Computed values

Within detailed balance with unit sticking on r2SCAN+rVV10//rev-vdW-DF2, CH3C(CH2)CH3 adsorbed on Mo(321) (remark: the same calculation in rev-vdW-DF2 missed its lab check on binding energies) is found to have a log10 of the desorption rate constant in s⁻¹ (200 °C) of -3.6, a log10 of the desorption rate constant in s⁻¹ (300 °C) of 0.0 and a log10 of the desorption rate constant in s⁻¹ (400 °C) of 2.4.